First-principles data

a-InGaZnO4 at a low density of 4.75 g/cm³, Ga atom (bonded to 4 O; 3.61 Å from the defect) at interstitial H (charge -1; as H on metal; nearest metals In at 1.8 Å, Ga at 2.8 Å, In at 3.1 Å, In at 3.1 Å and Zn at 3.2 Å) | LAK on r²SCAN geometries (remark: such values missed their lab check; a learned potential made the glass; usually not the lowest form at this charge) | C_Q (e²qQ/h) of ⁷¹Ga: 4.4 MHz